a learned potential gives CaBi₂ (Cmcm, No. 63) a ΔE from this crystal to the lowest-energy alternative found by structure search (both optimized with a machine-learned interatomic potential) of 9 meV/atom.